DFT (r2SCAN) run on wolframite-type GaTaO4 (P2/c), Ni substituting for Ta, 1 in 4 finished: total magnetic moment per cell = 1 μB, maximum atom-resolved spin moment = 0.332 μB
DD-r2SCANH run on HfO2 (Pca21), Si substituting for O (3-fold site), 1 in 16 finished: computed widest gap in the density of states around EF = 3.390 eV, computed occupied-unoccupied gap = 3.390 eV; vs experiment: undoped HfO2 (phase not stated): band gap = 5.65 eV (indirect)
hybrid DFT (HSE06) run on Ge3N4 (I41/amd), Pt on the Ge site (Pt(Ge)) (6-fold site), 1 out of 12 (remark: doubtful: it includes the strain energy of another functional's geometry) finished: energy of substitution = 1.37 eV
DFT (PBEsol) run on Ba2SrCaS4 (P2/m), P substituting for S (next to 3 Ba, 1 Ca and 2 Sr), 1 in 16 finished: total magnetic moment per cell = 1 μB, maximum atom-resolved spin moment = 0.573 μB
DFT (r2SCAN) run on SrCaIrAuIn4 (P1) finished: volume = 24.0 Å³/atom
vdW-DF2 run on Ta2NbGe2 (P4/mbm) finished: volume = 18.0 Å³/atom
hybrid DFT (HSE06) run on Ta3Ru4Al intermetallic (R-3m) finished: N(E) within ~0.2 eV of EF = 0.580 states/eV per atom
mBEEF run on LaIrPdGa2 intermetallic (P4/nmm), neutral vacant Pd site (Va(Pd)), periodic cell with 30 atoms finished: N(E) within ~0.4 eV of EF = 0.646 states/eV per atom
r2SCAN+D3(BJ) run on BaVS3 (barium vanadium sulfide) (C2221) finished: net magnetization = 0.19 μB per atom
PET-OMat-S (machine-learned potential) run on Nb2CrFe3 (R-3m), neutral Cr vacancy, 24-atom cell, from the pure elements finished: formation energy = 1.74 eV
DFT (LDA) run on ZrSnS3Se (Imm2), Ga on the Sn site (Ga(Sn)), 1 out of 4 finished: computed occupied-unoccupied gap = 0.000 eV
DFT (LDA) run on HfTa2C2 (Immm) finished: N(E) within ~0.4 eV of EF = 0.315 states/eV per atom
DFT (r2SCAN) run on Ni5Ge2 (Cccm), neutral Ni-on-Ge antisite, 28-atom cell finished: N(E) within ~0.4 eV of EF = 0.890 states/eV per atom
hybrid DFT (HSE06) run on LaCrO3 (lanthanum chromium oxide) (R-3c) (remark: not the ground state) finished: computed bandgap = 3.61 eV; vs experiment: LaCrO3 (Pnma): band gap = 3.21 eV (powder)
hybrid DFT (HSE06) run on YGe2NbO8 (I-4m2), Sb on the Ge site (Sb(Ge)) (site 1 of 2), 1 out of 6 finished: computed occupied-unoccupied gap = 0.000 eV
DFT (r2SCAN) run on FeCo4Al3 intermetallic (P4/mmm), neutral Fe on the Al site (Fe(Al)) (site 1 of 2), 32 atoms per supercell, pure elements as reference finished: formation energy = 1.13 eV